Simulation summary

Within r2SCAN+rVV10, a proton forming a bond with one O atom in the 180° (11-20) domain wall of wurtzite-structured ZnO (armchair-oriented inversion boundary, net defect charge +1 e, 116 Å² of interface per defect) is found to have a d_min(H) at the lowest-energy domain-wall site of 0.97 Å, a H Bader charge at the energetically favoured wall site of 0.55 e, a minimum bond length at H in the domain where the defect is lowest in energy of 0.97 Å and a Bader atomic charge of H in the domain where it is most stable of 0.53 e.

Within r2SCAN+rVV10, O-bound H⁺ at the 180° DW on (010) in o-HfO2 (Pca2_1) (reversal of the tetragonal pattern with no offset of the polar layers, giving a local Pbca motif, +1 charge state, defect at (0.25, 0.25, 0.25) referred to the nonpolar parent lattice, oxygen site with 4-fold coordination, wall coverage of one defect per 53 Å²) (remark: the proton changes its anion as the wall passes; the defect changes its form as the wall passes) is found to have a minimum bond length at H in the domain where the defect is lowest in energy of 1.02 Å and a Bader atomic charge of H in the domain where it is most stable of 0.60 e.

Within r2SCAN+rVV10, O-bound H⁺ at the 180° DW on (100) in o-Hf0.5Zr0.5O2 (Pca2_1) (with the tetragonal pattern reversed and the polar layers in register, cations ordered in planes that alternate along c, charge +1, defect at (0.25, 0.75, 0.25) of the non-polar parent's cell, 3-fold O site, one defect per 51 Å² of wall) is found to have a d_min(H) at the lowest-energy domain-wall site of 0.97 Å, a H Bader charge at the energetically favoured wall site of 0.57 e, a minimum bond length at H in the domain where the defect is lowest in energy of 0.97 Å and a Bader atomic charge of H in the domain where it is most stable of 0.57 e.

Within r2SCAN+rVV10, O-bound H⁺ at the 180° DW on (010) in o-ZrO2 (Pca2_1) (reversal of the tetragonal pattern with no offset of the polar layers, giving a local Pbca motif, +1 charge state, defect at (0.25, 0.75, 0.25) referred to the nonpolar parent lattice, oxygen site with 3-fold coordination, wall coverage of one defect per 54 Å²) is found to have a d_min(H) at the lowest-energy domain-wall site of 0.97 Å, a H Bader charge at the energetically favoured wall site of 0.57 e, a minimum bond length at H in the domain where the defect is lowest in energy of 0.97 Å and a Bader atomic charge of H in the domain where it is most stable of 0.57 e.

a proton bound to O at the 180° domain wall on (100) in tetragonal PbTiO3 (with a and b clamped to SrTiO3, charge +1, defect at (0.5, 0, 0.5) of the non-polar parent's cell, one defect per 65 Å² of wall) was studied in r2SCAN+rVV10, where its d_min(H) at the lowest-energy domain-wall site equals 0.97 Å, its H Bader charge at the energetically favoured wall site equals 0.56 e, its minimum bond length at H in the domain where the defect is lowest in energy equals 0.97 Å and its Bader atomic charge of H in the domain where it is most stable equals 0.54 e.